Simulation summary

crystal; system; theory; remark; result
gaseous Pt(CO)(OH2); name: aqua(carbonyl)platinum; ωB97M-V//ωB97X-D3(BJ); not checked against measurements; adiabatic ionization energy (AIE) 7.84 eV
gaseous ZrBr2; name: zirconium dibromide; PBE0-D3(BJ)//ωB97X-D3(BJ); not checked against measurements; "adiabatic ionization energy (AIE) 7.12 eV; E(neutral) − E(anion) with both at the neutral equilibrium geometry 1.28 eV"
gaseous RhClBr; name: bromochlororhodium; r2SCAN-D4//ωB97X-D3(BJ); "not checked against measurements; a ground state's spin is unsure"; adiabatic ionization energy (AIE) 9.61 eV
gaseous OsOF; name: fluorooxoosmium; r2SCAN-D4//ωB97X-D3(BJ); "not checked against measurements; a ground state's spin is unsure"; adiabatic ionization energy (AIE) 9.30 eV
gaseous FeO2; name: iron dioxide; CCSD(T)//ωB97X-D3(BJ); "not checked against measurements; a large triples correction; a ground state's spin is unsure; lacks the spin-orbit correction"; adiabatic ionisation potential (AIP) for forming the rearranged cation 10.33 eV
gaseous InMe2(OtBu); name: (tert-butoxo)dimethylindium; r2SCAN-D4//ωB97X-D3(BJ); not checked against measurements; "adiabatic ionization energy (AIE) 7.80 eV; adiabatic electron affinity (AEA) 0.64 eV; VDE of the anion 1.39 eV"
gaseous Fe(CO)3; name: tricarbonyliron; r2SCAN-D4//ωB97X-D3(BJ); -; adiabatic ionization energy (AIE) 7.84 eV
gaseous NMe2; name: dimethylaminyl radical; ωB97M-V//ωB97X-D3(BJ); "a ground state's spin is unsure; the ion is taken intact, though it has a lower isomer"; adiabatic ionization energy (AIE) 8.82 eV
gaseous Ni(acac)2; name: bis(acetylacetonato)nickel; B2GP-PLYP-D3(BJ)//ωB97X-D3(BJ); "not checked against measurements; a ground state's spin is unsure"; adiabatic ionization energy (AIE) 7.92 eV
gaseous Si(SiMe3)Cl2; name: dichloro(trimethylsilyl)silicon; B2GP-PLYP-D3(BJ)//ωB97X-D3(BJ); -; adiabatic ionization energy (AIE) 6.71 eV
gaseous AlMe2(NHMe); name: dimethyl(methylamido)aluminium; r2SCAN-D4//ωB97X-D3(BJ); not checked against measurements; adiabatic ionization energy (AIE) 8.03 eV
gaseous Ir(acac)2; name: bis(acetylacetonato)iridium; PBE0-D3(BJ)//ωB97X-D3(BJ); "not checked against measurements; an electronic state is unsure"; adiabatic ionization energy (AIE) 6.74 eV
gaseous Ni(MeCp); name: (methylcyclopentadienyl)nickel; CCSD(T)//ωB97X-D3(BJ); a ground state's spin is unsure; adiabatic ionization energy (AIE) 6.73 eV
gaseous NH2OH; name: hydroxylamine; r2SCAN-D4//ωB97X-D3(BJ); -; adiabatic ionization energy (AIE) 8.88 eV
gaseous CuCl(SMe2); name: chloro(dimethyl sulfide)copper; B2GP-PLYP-D3(BJ)//ωB97X-D3(BJ); "not checked against measurements; the double hybrid and the other functionals disagree"; "adiabatic ionization energy (AIE) 9.59 eV; adiabatic EA with rearrangement of the anion 0.33 eV; VDE (rearranged anion) 2.32 eV"
gaseous ZnMe2; name: dimethylzinc; B2GP-PLYP-D3(BJ)//ωB97X-D3(BJ); not checked against measurements; adiabatic ionization energy (AIE) 8.92 eV
gaseous SF4Cl; name: chlorotetrafluorosulfur; B2GP-PLYP-D3(BJ)//ωB97X-D3(BJ); -; "adiabatic ionization energy (AIE) 9.36 eV; adiabatic electron affinity (AEA) 4.35 eV"
gaseous Zn(CF3)2; name: bis(trifluoromethyl)zinc; ωB97M-V//ωB97X-D3(BJ); not checked against measurements; "adiabatic ionization energy (AIE) 10.37 eV; adiabatic electron affinity (AEA) 1.02 eV; VDE of the anion 2.18 eV"
gaseous Si(GeH3)Cl3; name: trichloro(germyl)silane; r2SCAN-D4//ωB97X-D3(BJ); not checked against measurements; "adiabatic ionization energy (AIE) 9.38 eV; adiabatic electron affinity (AEA) 0.80 eV; VDE of the anion 2.82 eV"
gaseous CHI3; name: triiodomethane; CCSD(T)//ωB97X-D3(BJ); not checked against measurements; "adiabatic ionisation potential (AIP) for forming the rearranged cation 9.07 eV; E(neutral) − E(anion) with both at the neutral equilibrium geometry 0.92 eV; adiabatic electron affinity (AEA) 1.52 eV; VDE of the anion 2.31 eV"
gaseous CHBrI; name: bromoiodomethyl radical; B2GP-PLYP-D3(BJ)//ωB97X-D3(BJ); -; adiabatic ionization energy (AIE) 7.84 eV
gaseous PEt3; name: triethylphosphine; B2GP-PLYP-D3(BJ)//ωB97X-D3(BJ); not checked against measurements; adiabatic ionization energy (AIE) 7.42 eV
gaseous Al(CH2SiMe3)Cl2; name: dichloro(trimethylsilylmethyl)aluminium; r2SCAN-D4//ωB97X-D3(BJ); not checked against measurements; "adiabatic ionisation potential (AIP) for forming the rearranged cation 8.70 eV; adiabatic electron affinity (AEA) 1.02 eV; VDE of the anion 2.07 eV"
gaseous BBrI2; name: bromodiiodoborane; r2SCAN-D4//ωB97X-D3(BJ); not checked against measurements; "adiabatic ionisation potential (AIP) for forming the rearranged cation 9.11 eV; E(neutral) − E(anion) with both at the neutral equilibrium geometry 0.88 eV; adiabatic electron affinity (AEA) 1.33 eV; VDE of the anion 2.09 eV"
gaseous SiCl3SiHCl; -; ωB97M-V//ωB97X-D3(BJ); not checked against measurements; adiabatic ionisation potential (AIP) for forming the rearranged cation 7.43 eV
gaseous Fe(C4H6); name: (butadiene)iron; ωB97M-V//ωB97X-D3(BJ); not checked against measurements; adiabatic ionization energy (AIE) 6.25 eV
gaseous SnCl2(O2CH); name: dichloro(formato)tin; ωB97M-V//ωB97X-D3(BJ); not checked against measurements; adiabatic ionization energy (AIE) 7.92 eV
gaseous SnH(OMe2); name: (dimethyl ether)hydridotin; ωB97M-V//ωB97X-D3(BJ); not checked against measurements; adiabatic ionization energy (AIE) 5.94 eV
gaseous HfCl(OiPr); name: chloro(isopropoxo)hafnium; ωB97M-V//ωB97X-D3(BJ); "not checked against measurements; the spin-orbit correction may lower a closed shell slightly too much"; adiabatic ionization energy (AIE) 6.83 eV
gaseous Si2; name: disilicon; r2SCAN-D4//ωB97X-D3(BJ); -; adiabatic ionization energy (AIE) 7.83 eV
gaseous SiBrI3; name: bromotriiodosilane; PBE0-D3(BJ)//ωB97X-D3(BJ); not checked against measurements; "adiabatic ionisation potential (AIP) for forming the rearranged cation 9.07 eV; E(neutral) − E(anion) with both at the neutral equilibrium geometry 0.87 eV; adiabatic electron affinity (AEA) 1.79 eV; VDE of the anion 2.78 eV"